First-principles data

Task: estimate the HSE result for Sn on the Ga site (Sn$_\text{Ga}$) (next to 4 P) in trigonal ordered In$_{0.5}$Ga$_{0.5}$P$_{0.5}$Sb$_{0.5}$ (space group P3m1) (25% Sn doping).
Answer: theoretical occupied-unoccupied gap 0.000 eV